Calculated properties

the aqueous cleavage of the Si-O bond of SiF3-OGe(OH)3 (a cluster model of SiGe's oxide) by water, 3 further explicit waters, in pure water, associative path / LC-ωPBE-D3(BJ)/SMD//B3LYP-D4 (remark: this method missed its lab check; the change with temperature is unreliable) / log10 of the reaction rate per bond in 1/s from the Eyring equation for pure water at 80 °C: 6.7 / log10 of the reaction rate per bond in 1/s from the Eyring equation for pure water at 160 °C: 6.1